Simulation summary

SrNiSO6 [P312] / PBEsol / electron effective mass m*: 2.70 m₀
Mg<sub>2</sub>NaAlTe<sub>4</sub> [I-42m] / PBEsol / electron effective mass m*: 0.18 m₀
Ca2BrCl7 [P1] / optB88-vdW (remark: doubtful) / electron effective mass m*: 1.14 m₀
TeAsBr [P6<sub>3</sub>mc] / TASK / electron effective mass m*: 0.32 m₀
SrCaS<sub>2</sub>O<sub>8</sub> [R-3] / PBEsol / electron effective mass m*: 0.49 m₀
SrPbHf<sub>2</sub>S<sub>2</sub>O<sub>4</sub> [Cm] / PBEsol / electron effective mass m*: 0.61 m₀
NaLiCa<sub>2</sub>AsP [Pmm2], (1,1) superlattice / r2SCAN+D3(BJ) (remark: doubtful) / electron effective mass m*: 0.59 m₀
Sr<sub>4</sub>PBiO [I4mm] / PBEsol+D3 / electron effective mass m*: 0.20 m₀
Cd<sub>2</sub>HgS<sub>2</sub>Se [Imm2] / PBEsol (remark: doubtful: the gap is so narrow that the bands may be inverted) / electron effective mass m*: 0.04 m₀
Ga<sub>5</sub>P<sub>3</sub>Se<sub>3</sub> [Pmm2] / optB88-vdW (remark: doubtful) / electron effective mass m*: 0.11 m₀
Cs<sub>2</sub>PdS<sub>2</sub> [Immm] / mBEEF / electron effective mass m*: 1.48 m₀
LiBiTi2O6 [P4mm] / r2SCAN (remark: doubtful) / electron effective mass m*: 1.09 m₀
In2AlP2N [Cm] / mBJ / electron effective mass m*: 0.15 m₀
K<sub>3</sub>AlP<sub>2</sub> [Ibam] / HSE06 / electron effective mass m*: 0.24 m₀
MgMnSe<sub>2</sub> [Cm] / PBEsol (remark: not the ground state) / electron effective mass m*: 4.07 m₀
CaInLiS<sub>3</sub> [C2/m] / r2SCAN / electron effective mass m*: 0.94 m₀